[ωB97M-V//ωB97X-D3(BJ)] gas-phase ion-pair formation e⁻ + Zr(OMe)4(CO) → Zr(OMe)4⁻ + CO⁺ + e⁻ (remark: not checked against measurements): reaction threshold energy from thermochemistry at 0 K = 14.84 eV
[r²SCAN-D4//ωB97X-D3(BJ)] gas-phase dissociative ionization e⁻ + SnMe3Et → SnMe3⁺ + C2H5 + 2 e⁻ (remark: not checked against measurements): reaction threshold energy from thermochemistry at 0 K = 8.88 eV
[ωB97M-V//ωB97X-D3(BJ)] the gas-phase ion-pair formation e⁻ + IrCp(NH3) → IrCp⁻ + NH3⁺ + e⁻ (remark: not checked against measurements): reaction threshold energy from thermochemistry at 0 K = 10.62 eV
[r²SCAN-D4//ωB97X-D3(BJ)] dissociative electron capture by gaseous SO(OH)2 to give SO2(OH) + H⁻, parent molecule: sulfurous acid (remark: not checked against measurements): reaction threshold energy from thermochemistry at 0 K = 2.72 eV
[B2GP-PLYP-D3(BJ)//ωB97X-D3(BJ)] gas-phase dissociative electron attachment e⁻ + HNEt2 → CH3CH2NHCH2CH2⁻ + H, parent molecule: diethylamine (remark: not checked against measurements): reaction threshold energy from thermochemistry at 0 K = 4.05 eV
[ωB97M-V//ωB97X-D3(BJ)] gas-phase ion-pair formation e⁻ + TeH(vinyl) → Te(vinyl)⁺ + H⁻ + e⁻ (remark: not checked against measurements): reaction threshold energy from thermochemistry at 0 K = 10.13 eV
[ωB97M-V//ωB97X-D3(BJ)] the gas-phase dissociative ionization e⁻ + ZnMeCl → ZnCl⁺ + CH3 + 2 e⁻ (remark: not checked against measurements): reaction threshold energy from thermochemistry at 0 K = 12.10 eV
[PBE0-D3(BJ)//ωB97X-D3(BJ)] gas-phase ion-pair formation e⁻ + HfF4(SMe2) → HfF3(SMe2)⁺ + F⁻ + e⁻ (remark: not checked against measurements): reaction threshold energy from thermochemistry at 0 K = 9.25 eV
[ωB97M-V//ωB97X-D3(BJ)] gas-phase dissociative ionization e⁻ + SiMe2(NH2) → SiMe(NH2) + CH3⁺ + 2 e⁻ (remark: not checked against measurements): reaction threshold energy from thermochemistry at 0 K = 11.70 eV
[PBE0-D3(BJ)//ωB97X-D3(BJ)] gas-phase ion-pair formation e⁻ + GaMe(SMe) → Ga(SMe)⁺ + CH3⁻ + e⁻ (remark: not checked against measurements): reaction threshold energy from thermochemistry at 0 K = 9.50 eV
[B2GP-PLYP-D3(BJ)//ωB97X-D3(BJ)] dissociative attachment of a free electron to GeHF (gas phase, products GeF⁻ and H) (remark: not checked against measurements): reaction threshold energy from thermochemistry at 0 K = 1.82 eV
[CCSD(T)//ωB97X-D3(BJ)] dissociative electron capture by gaseous CHFBr2 to give CFBr2 + H⁻ (remark: not checked against measurements): reaction threshold energy from thermochemistry at 0 K = 3.39 eV
[ωB97M-V//ωB97X-D3(BJ)] gas-phase dissociative electron attachment e⁻ + ZrCl3(dmp) → ZrCl3 + dmp⁻, dmp: 3-dimethylaminopropyl (remark: not checked against measurements): reaction threshold energy from thermochemistry at 0 K = 3.74 eV
[B2GP-PLYP-D3(BJ)//ωB97X-D3(BJ)] electron-impact ion-pair formation from gas-phase NbFCl3 giving NbFCl2⁺ and Cl⁻ (remark: not checked against measurements): reaction threshold energy from thermochemistry at 0 K = 8.71 eV
[B2GP-PLYP-D3(BJ)//ωB97X-D3(BJ)] the gas-phase dissociative electron attachment e⁻ + SiOI → SiI + O⁻ (remark: not checked against measurements): reaction threshold energy from thermochemistry at 0 K = 4.27 eV
[ωB97M-V//ωB97X-D3(BJ)] the gas-phase dissociative electron attachment e⁻ + SiMe2(SMe) → SiMe(SMe) + CH3⁻ (remark: not checked against measurements): reaction threshold energy from thermochemistry at 0 K = 1.99 eV
[ωB97M-V//ωB97X-D3(BJ)] reaction InCl2(NH2)(g) + e⁻ → InCl2⁺(g) + NH2⁻(g) + e⁻ (remark: not checked against measurements): reaction threshold energy from thermochemistry at 0 K = 10.37 eV
[r²SCAN-D4//ωB97X-D3(BJ)] dissociative electron capture by gaseous Ta(SiH3)F4 to give Ta(SiH3)F3 + F⁻ (remark: not checked against measurements): reaction threshold energy from thermochemistry at 0 K = 2.80 eV
[B2GP-PLYP-D3(BJ)//ωB97X-D3(BJ)] gas-phase dissociative electron attachment e⁻ + ZnMe(SMe) → ZnMe⁻ + SMe (remark: not checked against measurements): reaction threshold energy from thermochemistry at 0 K = 2.58 eV
[ωB97M-V//ωB97X-D3(BJ)] gas-phase dissociative ionization e⁻ + SnCl2(NHMe2) → SnCl2 + HNMe2⁺ + 2 e⁻ (remark: not checked against measurements): reaction threshold energy from thermochemistry at 0 K = 9.35 eV
[PBE0-D3(BJ)//ωB97X-D3(BJ)] gas-phase dissociative ionization e⁻ + TaCl5(thf) → TaCl5⁺ + THF + 2 e⁻, thf: tetrahydrofuran (remark: not checked against measurements): reaction threshold energy from thermochemistry at 0 K = 11.18 eV
[r²SCAN-D4//ωB97X-D3(BJ)] the gas-phase dissociative ionization e⁻ + MgCp(SH) → MgCp + SH⁺ + 2 e⁻ (remark: not checked against measurements): reaction threshold energy from thermochemistry at 0 K = 13.91 eV
[B2GP-PLYP-D3(BJ)//ωB97X-D3(BJ)] gas-phase dissociative electron attachment e⁻ + GeMe2I2 → GeMe2I⁻ + I (remark: not checked against measurements): reaction threshold energy from thermochemistry at 0 K = 0.78 eV
[ωB97M-V//ωB97X-D3(BJ)] the gas-phase dissociative ionization e⁻ + TaMeCl4 → TaCl4 + CH3⁺ + 2 e⁻ (remark: not checked against measurements): reaction threshold energy from thermochemistry at 0 K = 12.02 eV